DFT results

Task: estimate the HSE06 result for Ca6MnN5 (space group P63/mcm).
Answer: theoretical E_g (direct) 2.36 eV

Task: estimate the r2SCAN result for HgZn2BeTe4 (space group I-42m).
Answer: theoretical E_g (direct) 1.52 eV

Q: What does HSE06 give for N6SnSr7 (space group Pbcn)?
A: The theoretical E_g (direct) is 1.99 eV and the theoretical SOC-corrected band gap is 1.95 eV.

Task: estimate the HSE06 result for BeF2 (space group C2/m).
Answer: theoretical E_g (direct) 10.57 eV

Task: estimate the HSE06 result for AgCdCuGeSe4 (space group I-4).
Answer: theoretical E_g (direct) 0.82 eV and theoretical SOC-corrected band gap 0.73 eV

Q: What does PBE0 give for LaO6Sc2Y (space group Pmc21)?
A: The theoretical E_g (direct) is 6.85 eV, the theoretical SOC-corrected band gap is 6.84 eV, the crystallographic density D_x is 5.40 g/cm3 and the energy above the convex hull of competing phases is 25 meV per atom.

Task: estimate the HSE06 result for Ba2F7Y (space group C2/c).
Answer: theoretical E_g (direct) 9.26 eV and theoretical SOC-corrected band gap 9.21 eV

Q: What does HSE06 give for Ni3MnO6 (space group R3)?
A: The theoretical E_g (direct) is 2.50 eV, the crystallographic density D_x is 5.90 g/cm3 and the energy above the convex hull of competing phases is 82 meV per atom.

Q: What does HSE06 give for Zn3WO6 (space group P-421m)?
A: The theoretical E_g (direct) is 3.59 eV and the theoretical SOC-corrected band gap is 3.58 eV.

Q: What does HSE06 give for Al2La2O12SiSrY2 (space group I41/acd)?
A: The theoretical E_g (direct) is 5.06 eV, the crystallographic density D_x is 5.01 g/cm3 and the energy above the convex hull of competing phases is 41 meV per atom.

Q: What does HSE06 give for Ca2Eu(BO3)2 (space group C2/c)?
A: The theoretical E_g (direct) is 2.84 eV and the theoretical SOC-corrected band gap is 2.68 eV.

Task: estimate the HSE06 result for AsNbO5 (space group Pna21).
Answer: theoretical E_g (direct) 4.43 eV

Q: What does r2SCANh give for Sr4PdSe3 (space group R-3m)?
A: The theoretical E_g (direct) is 1.58 eV, the theoretical SOC-corrected band gap is 1.51 eV, the crystallographic density D_x is 4.70 g/cm3 and the energy above the convex hull of competing phases is 63 meV per atom.

Task: estimate the HSE06 result for Cs7Ge6KO35TeTi6Zr4 (space group P1).
Answer: theoretical E_g (direct) 3.69 eV

Q: What does HSE06 give for Ag7GaMnSe8Sn3Te4 (space group P1)?
A: The theoretical E_g (direct) is 1.04 eV.

Q: What does HSE06 give for CeHf6O9N3 (space group P1)?
A: The theoretical E_g (direct) is 2.96 eV and the theoretical SOC-corrected band gap is 2.87 eV.

Q: What does HSE06 give for Ac2GaN3 (space group P21/c)?
A: The theoretical E_g (direct) is 2.52 eV and the theoretical SOC-corrected band gap is 2.41 eV.

Task: estimate the r2SCAN+rVV10 result for CsNaSe (space group P4/nmm).
Answer: theoretical E_g (direct) 2.83 eV

Q: What does HSE06 give for BiRb3Se3 (space group R3m)?
A: The theoretical E_g (direct) is 2.25 eV and the theoretical SOC-corrected band gap is 2.09 eV.

Task: estimate the HSE06 result for Ge2In2S5 (space group Pna21).
Answer: theoretical E_g (direct) 2.52 eV and theoretical SOC-corrected band gap 2.52 eV

Task: estimate the r2SCAN+U result for Al3MoO6 (space group P21/m).
Answer: theoretical E_g (direct) 4.09 eV and theoretical SOC-corrected band gap 3.95 eV

Task: estimate the r2SCANh result for Ca7Ga16PtS16Se16 (space group P2).
Answer: theoretical E_g (direct) 3.02 eV, crystallographic density D_x 4.19 g/cm3 and energy above the convex hull of competing phases 40 meV per atom

Task: estimate the HSE06 result for Co2FeMnS4 (space group I-4).
Answer: theoretical E_g (direct) 2.54 eV

Task: estimate the HSE06 result for Ca3O12Sc2Ti3 (space group Ia-3d).
Answer: theoretical E_g (direct) 5.76 eV

Task: estimate the HSE06 result for AgBeGaTe3 (space group Cm).
Answer: theoretical E_g (direct) 0.76 eV and theoretical SOC-corrected band gap 0.66 eV

Task: estimate the HSE06 result for Aurivillius-phase Bi2O9W2 (space group Pbcn).
Answer: theoretical E_g (direct) 3.64 eV and theoretical SOC-corrected band gap 3.51 eV
When Bi2O9W2 (aurivillius-like) is measured, the band gap is 3.0 eV.

Task: estimate the HSE06 result for AsBe2Ge2P3 (space group C2).
Answer: theoretical E_g (direct) 1.80 eV, theoretical SOC-corrected band gap 1.41 eV, crystallographic density D_x 3.83 g/cm3 and energy above the convex hull of competing phases 4 meV per atom

Task: estimate the r2SCAN+rVV10 result for NbSe3Si (space group R-3).
Answer: theoretical E_g (direct) 0.47 eV

Task: estimate the HSE06 result for CeI2Te2 (space group C2/m).
Answer: theoretical E_g (direct) 0.71 eV

Q: What does r2SCANh give for CdHgP8 (space group P-1)?
A: The theoretical E_g (direct) is 1.41 eV, the theoretical SOC-corrected band gap is 1.33 eV, the crystallographic density D_x is 4.43 g/cm3 and the energy above the convex hull of competing phases is 20 meV per atom.

Q: What does HSE06 give for F6Pb4S (space group R-3m)?
A: The theoretical E_g (direct) is 2.98 eV.

Task: estimate the HSE06 result for Cl2Se3Zn4 (space group I-4m2).
Answer: theoretical E_g (direct) 2.98 eV